With HSE06, we obtain for a pair made of Ga-site Sn and Ga-site Zn (Sn_Ga–Zn_Ga) in β-Ga₂O₃ (charge +1, spin 1/2, on the Ga site with 4 O at a mean 1.84 Å and the Ga site with 6 O at a mean 2.00 Å, about Cs symmetry, nucleus: Ga with 6 O at 1.92 to 2.08 Å, 2.05 Å from the atom with the most spin, mean of 2 alike) (remark: the isotropic part lacks core polarization) a principal value of A(⁶⁹Ga) closest to zero of -49.4 MHz, a gallium-69 hyperfine parameter along the principal axis of second-strongest coupling of -50.2 MHz and a gallium-69 hyperfine parameter along the principal axis of strongest coupling of -51.6 MHz.

Calculations on a pair made of Ga-site Mn and a missing N atom (Mn_Ga–v_N) in wurtzite GaN (charge +3, spin 2, about Cs symmetry, nucleus: Ga with 4 N at 1.92 to 1.98 Å, 2.97 Å from the atom with the most spin, mean of 2 alike) with HSE06 (remark: the isotropic part lacks core polarization) yield a principal value of A(⁶⁹Ga) closest to zero of 9.78 MHz, a gallium-69 hyperfine parameter along the principal axis of second-strongest coupling of 10.5 MHz and a gallium-69 hyperfine parameter along the principal axis of strongest coupling of 13.8 MHz.

With HSE06, we obtain for a pair made of Ga-site B and a Ga-on-As antisite (B_Ga–Ga_As) in zinc-blende GaAs (charge +1, spin 1/2, about Cs symmetry, nucleus: Ga with 4 As at 2.45 to 2.48 Å, 6.08 Å from the atom with the most spin, mean of 2 alike) (remark: probably depends on the cell's size; the isotropic part lacks core polarization) a principal value of A(⁶⁹Ga) closest to zero of 13.0 MHz, a gallium-69 hyperfine parameter along the principal axis of second-strongest coupling of 13.5 MHz and a gallium-69 hyperfine parameter along the principal axis of strongest coupling of 27.7 MHz.